Calculated properties

## Nb4AuSiC2 (P-6m2, no. 187), P replacing C (PC), 1 out of 8
HSE06 results
ΔE_sub: 1.04 eV

## K2Li2SeTe (P4mm, no. 99), Bi replacing Te (BiTe), 1 out of 4
r²SCAN results
total spin moment per cell: 1 μB
maximum site-projected spin moment: 0.373 μB

## TiTa4C4 (I4/m)
GGA-PBEsol results
formation enthalpy: -0.76 eV/atom

## MgCd4O5 (I4/mmm, no. 139)
SevenNet-0 (machine-learned potential) results
bulk elastic modulus: 134 GPa

## AuZn2Ga, (110)-cut slab, approximately 7 Å thick
rMS-RPBEl results
mean density of states in a window of roughly ±0.2 eV centred on EF: 0.262 states/eV per atom

## Eu2O2S (11-20) surface (P-3m1, no. 164), 7.7 Å slab
GGA-PBEsol results
mean density of states in a window of roughly ±0.2 eV centred on EF: 1.756 states/eV per atom
spin polarization near the Fermi level: 100 %

## CaMn4Al8 (I4/mmm, no. 139), Ni replacing Mn (NiMn), dopant: Ni, 25%
r²SCAN results
mean density of states in a window of roughly ±0.4 eV centred on EF: 0.438 states/eV per atom
spin polarization near the Fermi level: -29.42 %
total spin moment per cell: 8.926 μB
maximum site-projected spin moment: 3.245 μB

## FeCo3 (100) surface (I4/mmm, no. 139), 3.5 Å slab
r²SCAN results
magnetic moment: 2.20 μB per atom

## MgHfRhGa (F-43m, no. 216), neutral vacancy on the Hf sublattice (VHf), 32-atom supercell, referenced to the pure elements
GGA-PBEsol results
ΔEf: 1.40 eV

## BaTeS3 (Pnma, no. 62)
r²SCAN results
calculated smallest direct gap: 2.397 eV

## cubic perovskite SrFeO3 (Pm-3m, no. 221), Al replacing Fe (AlFe), 1 out of 8
LDA results
remark: doubtful
spin polarization near the Fermi level: -35.02 %

## Mo4S2TeSe5 (Pm, no. 6)
HSE06 results
remark: doubtful: it includes the strain energy of another functional's geometry
formation enthalpy: -0.73 eV/atom

## TaMn2Si (Fm-3m, no. 225), Ge replacing Si (GeSi), 1 out of 8
PBEsol+DMFT results
long-time d-shell moment in the paramagnet (maximum over sites): 0.419 μB
largest unscreened (instantaneous) d-shell local moment: 1.855 μB

## InSb2O4Br (P4/mmm)
GGA-PBEsol results
onset of the high-absorption region (α ≥ 10/μm): 2.822 eV
reflectivity R(λ = 589 nm): 24.33 %
real refractive index (589 nm): 2.946
absorption index k at 589 nm: 0.065
real refractive index (193 nm): 1.397
absorption index k at 193 nm: 1.944

## Y2ZnGeN4 (Pm, no. 6), S replacing N (SN) (next to 2 Ge), 1 out of 16
LDA results
remark: doubtful: it includes the strain energy of another functional's geometry
ΔE_sub: -1.42 eV

## Ru3Ni2Al5 (P2/m, no. 10), Mn replacing Ru (MnRu) (site 2 of 2), dopant: Mn, 16.7%
TPSS results
mean density of states in a window of roughly ±0.4 eV centred on EF: 0.365 states/eV per atom
spin polarization near the Fermi level: -22.56 %
total spin moment per cell: 2.625 μB
maximum site-projected spin moment: 2.456 μB

## WPt2 (Immm), (010) surface, 3.9 Å film
LDA results
mean density of states in a window of roughly ±0.2 eV centred on EF: 1.218 states/eV per atom

## Mg2Rh3In (Cmmm, no. 65), neutral Mg on the Rh site (MgRh) (next to 2 In and 6 Mg), 54-atom supercell, referenced to the pure elements
PET-MAD-S 1.6 (machine-learned potential) results
ΔEf: 0.40 eV

## V3Mo2Rh (110) surface (P4/mmm, no. 123), 4.3 Å slab
r²SCAN results
calculated band gap: 0.00 eV

## Zn2SnO4 (Cmmm, no. 65), P replacing O (PO) (3-fold site), 1 out of 16
BEEF-vdW results
remark: doubtful: it includes the strain energy of another functional's geometry
ΔE_sub: 4.00 eV

## Mg3Nb6O11 (P-3m1, no. 164), Ta replacing Nb (TaNb), 1 out of 12
vdW-DF-C09 results
remark: doubtful: it includes the strain energy of another functional's geometry
ΔE_sub: -0.03 eV

## Mo2RuNiSi2 (R3m, no. 160), neutral vacancy on the Ru sublattice (VRu), supercell of 24 atoms
r²SCAN results
mean density of states in a window of roughly ±0.4 eV centred on EF: 0.631 states/eV per atom
spin polarization near the Fermi level: 29.43 %
total spin moment per cell: 3.43 μB
maximum site-projected spin moment: 0.580 μB

## Fe5Ga (C2/m), In substituting for Ga, 1 in 4
r²SCAN results
mean density of states in a window of roughly ±0.4 eV centred on EF: 0.555 states/eV per atom
spin polarization near the Fermi level: -42.06 %
total spin moment per cell: 53.02 μB
maximum site-projected spin moment: 2.860 μB

## Li3AgLu4Te8 (P-3m1)
HSE06 results
calculated band gap: 1.57 eV